Simulation summary

HSE06+D3 gives NbTaI$_{6}$Br$_{2}$ (C2, no. 5) (+1.5% axial strain in the [010] direction) a mean electron effective mass of 1.85 electron masses.
r2SCAN meta-GGA gives BiCs$_{6}$SbS$_{6}$ (R3m, no. 160) a mean electron effective mass of 0.84 electron masses.
AK13 gives AgK$_{5}$O$_{2}$Te (P4/mmm, no. 123) (remark: doubtful) a mean electron effective mass of 1.41 electron masses.
GLLB-SC gives BeO (P42/mnm) (-1% uniaxial strain along [100]) a mean electron effective mass of 0.59 electron masses.
MGGAC gives SrAuS2 (C2/m) a mean electron effective mass of 0.29 electron masses.
optB88-vdW predicts that Al$_{4}$AsSb$_{3}$ (I$\bar{4}$2m, no. 121) has a mean electron effective mass of 0.12 electron masses.
HSE06+D3(BJ) gives C$_{12}$H$_{12}$Cl$_{4}$N$_{2}$Ni (P$\bar{1}$, no. 2) a mean electron effective mass of 1.11 electron masses.
PBEsol+D3(BJ) gives BeCaNH (P3m1, no. 156) a mean electron effective mass of 0.51 electron masses.